According to DFT (r2SCAN), monoclinic intermetallic LaRuZn3 in P2_1/m has a mean Bader charge (La) of 1.27 e, a mean Bader charge (Ru) of -0.85 e and a mean Bader charge (Zn) of -0.14 e.
At the DFT (r2SCAN) level, Bi6ZnO7(PO4)2 in C2 shows a mean Bader charge (Bi) of 2.00 e, a mean Bader charge (Zn) of 1.35 e, a mean Bader charge (P) of 3.85 e and a mean Bader charge (O) of -1.40 e.
According to DFT (r2SCAN), orthorhombic intermetallic NbPt2 in Immm has a mean Bader charge (Nb) of 1.45 e and a mean Bader charge (Pt) of -0.72 e.
According to DFT (r2SCAN), tetragonal scandium copper antimonide Sc2Cu2Sb in P4/mbm has a mean Bader charge (Sc) of 1.53 e, a mean Bader charge (Cu) of -1.05 e and a mean Bader charge (Sb) of -0.96 e.